When InPtTi2 [No. 123] is calculated with r2SCAN, the DOS(EF) (with SOC) is 0.56 per eV per atom.
When FeTa4S8 [P63/mmc] is calculated with r2SCAN, the DOS(EF) (with SOC) is 0.37 per eV per atom and the E_coh with spin-orbit coupling is 5.64 eV/atom.
When Zn3Au2Ti [No. 12] is calculated with r2SCAN, the DOS(EF) (with SOC) is 0.36 per eV per atom.
We ran r2SCAN on Sr2Au4InSi3 [P-4m2] and found that its DOS(EF) (with SOC) is 0.36 per eV per atom.
We ran r2SCAN on PaLiAsO [No. 129] and found that its DOS(EF) (with SOC) is 0.39 per eV per atom.
When Au2Y [No. 139] is calculated with r2SCAN, the DOS(EF) (with SOC) is 0.35 per eV per atom.
When ZnAuPdMn [No. 119] is calculated with r2SCAN, the DOS(EF) (with SOC) is 0.41 per eV per atom.
When Ag6TeF12 [No. 148] is calculated with r2SCAN, the DOS(EF) (with SOC) is 0.39 per eV per atom.
When Pt6Pd2LaCaB2 [No. 191] is calculated with r2SCAN, the DOS(EF) (with SOC) is 0.24 per eV per atom.
When HfSi2 [Fddd] is calculated with r2SCAN, the DOS(EF) (with SOC) is 0.29 per eV per atom and the E_coh with spin-orbit coupling is 5.59 eV/atom.
We ran r2SCAN+rVV10 on CuTl3O2 [No. 58] and found that its DOS(EF) (with SOC) is 0.007 per eV per atom.
When Sn2InPt2RhY3 [No. 38] is calculated with r2SCAN, the DOS(EF) (with SOC) is 0.45 per eV per atom.
When Sc4NiC2Bi [P-6m2] is calculated with r2SCAN, the DOS(EF) (with SOC) is 0.36 per eV per atom.
When WCr2B4 [Immm] is calculated with r2SCAN, the DOS(EF) (with SOC) is 0.29 per eV per atom and the E_coh with spin-orbit coupling is 5.97 eV/atom.
We ran r2SCAN on PtRuNiTi [No. 47] and found that its DOS(EF) (with SOC) is 0.84 per eV per atom and its E_coh with spin-orbit coupling is 5.70 eV/atom.
When Sn3LaS6 [No. 11] is calculated with r2SCAN+rVV10, the DOS(EF) (with SOC) is 0.39 per eV per atom.
When PtLaGe [No. 44] is calculated with r2SCAN, the DOS(EF) (with SOC) is 0.36 per eV per atom.
When PtPd5Zr6 [No. 2] is calculated with r2SCAN, the DOS(EF) (with SOC) is 0.76 per eV per atom.
We ran r2SCAN on Pt2NiW [No. 139] and found that its DOS(EF) (with SOC) is 0.56 per eV per atom and its E_coh with spin-orbit coupling is 5.85 eV/atom.
We ran r2SCAN on InAu6Mn2 [No. 12] and found that its DOS(EF) (with SOC) is 0.34 per eV per atom.
When 312 MAX phase SnHf3C2 is calculated with r2SCAN, the DOS(EF) (with SOC) is 0.25 per eV per atom.
We ran r2SCAN on Cr22WC6 [No. 225] and found that its DOS(EF) (with SOC) is 0.59 per eV per atom and its E_coh with spin-orbit coupling is 4.36 eV/atom.
When SnNbMg14 [No. 38] is calculated with r2SCAN, the DOS(EF) (with SOC) is 0.39 per eV per atom.
When Pd7P2Te [I4/mmm] is calculated with r2SCAN, the DOS(EF) (with SOC) is 0.55 per eV per atom.